Calculated properties

When a slab model of the orthorhombic Pca21 HfO<sub>2</sub> (010) surface (free-standing, 5 cation layers) (polar axis c, bare) is calculated with HSE06 on r2SCAN+rVV10 geometries (remark: not checked against measurements), the ΔE<sub>bulk</sub> of the parent phase relative to the m-phase (P21/c) is 72.4 meV per cation. We ran LDA on r2SCAN+rVV10 geometries on a free-standing (001) film of 3 cation layers cut from brookite (Pbca) TiO2 (indexed on a 9.2 × 5.4 × 5.1 Å cell, bare) (remark: not checked against measurements; these methods wrongly put other TiO2 phases below rutile) and found that its relative energy of the corresponding bulk phase (bulk rutile, P42/mnm, taken as zero) is -31.7 meV per cation. We ran transition-state theory on RPBE//r2SCAN+rVV10 on the reaction O-AlMe(OiPr)* + H → O-AlMe* + iPrOH (ligand's removal by a hydrogen atom; following O-H* + AlMe2(OiPr) → O-AlMe(OiPr)* + CH4; the grafted Al is bonded to one O and one OH of the surface) on α-cristobalite SiO2(101) with 4.9 single silanols per nm² (1.63 nm² cell) (remark: not checked against measurements; the products lie above the transition state) and found that its common logarithm of the barrier-crossing frequency per free site, in s⁻¹, from the gas at 1 Torr and 100 °C is -7.5, its common logarithm of the barrier-crossing frequency per free site, in s⁻¹, from the gas at 1 Torr and 200 °C is -4.9, its common logarithm of the barrier-crossing frequency per free site, in s⁻¹, from the gas at 1 Torr and 300 °C is -3.1 and its common logarithm of the barrier-crossing frequency per free site, in s⁻¹, from the gas at 1 Torr and 400 °C is -1.9. We ran RPBE//rev-vdW-DF2 on the reaction CH3CHC(O)CHCCHC* + O* → CH2CHC(O)CHCCHC* + OH* on Ru(0001) and found that its E<sub>a</sub> relative to separately adsorbed reactants is 1.45 eV.